DFT results

When Si diffusing interstitially in Ta₂AlC [#194] is calculated with DFT-r2SCAN, the magnetic moment of Si (in the lowest state) is 0 μB, the relaxation volume (in the lowest state) is 9.4 Å³, the shortest Si-Al distance (in the lowest state) is 2.33 Å and the shortest Si-Ta distance (in the lowest state) is 2.76 Å.